CrP4 (C2/c)
functional: r²SCAN
calculated smallest direct band-gap energy E$_{g}$,dir: 0.38 eV

Ti$_{x}$Zr$_{1-x}$S$_{2}$ (x = 0.897) (P$\bar{3}$m1, No. 164), random solid solution
functional: HSE06
calculated smallest direct band-gap energy E$_{g}$,dir: 1.28 eV
calculated bowing constant of the band gap: -0.26 eV